Computed values

CuPbRbCl6 (space group No. 5) by r2SCAN+rVV10 -> hole effective mass along a direction 16° from [101] 5.8 m₀, hole effective mass along a direction 19° from [10−1] 11 m₀, effective hole mass parallel to b 14 m₀
C12H13N3O2S (space group No. 2) by r2SCAN+rVV10 -> Vzz at the S nucleus 2.30 ×10²¹ V/m², (Vxx − Vyy)/Vzz at the S site 0.49, unsigned quadrupole coupling constant (QCC) of S 3.86 MHz, highest ν_NQR(S) 2.01 MHz
Ta2Mn2O7 (space group No. 12) by r2SCAN + spin-orbit coupling -> anisotropy constant K 0.27 MJ/m³, anisotropy energy E_ani 0.13 meV per magnetic atom
In3Au2CuLa3 (space group No. 189) by DFT-r2SCAN -> La 5d projected DOS at the Fermi level (states/eV per La atom) 0.67, La 4f projected DOS at the Fermi level (states/eV per La atom) 0.070, Cu 3d projected DOS at the Fermi level (states/eV per Cu atom) 0.060, Au 5d projected DOS at the Fermi level (states/eV per Au atom) 0.054, In 5s projected DOS at the Fermi level (states/eV per In atom) 0.034, In 5p projected DOS at the Fermi level (states/eV per In atom) 0.41